Simulation summary

| Compound | Case | Theory | Remark | Log10 of the forward rate constant in s⁻¹ (200 °C) | Log10 of the forward rate constant in s⁻¹ (300 °C) | Log10 of the forward rate constant in s⁻¹ (400 °C) |
|---|---|---|---|---|---|---|
| the reaction Rh(acac)(CO)2* → Rh(CO)2* + acac* on Rh(111) precovered with 6.4 CH3 per nm² | 1.57 nm² cell, acac: acetylacetonate | harmonic transition-state theory on optB88-vdW//rev-vdW-DF2 | the same calculation in rev-vdW-DF2 missed its lab check on clean surfaces' barriers; DFT didn't follow the whole path; may be too fast, as any rise to the separated fragments isn't counted | -19.6 | -14.2 | -10.4 |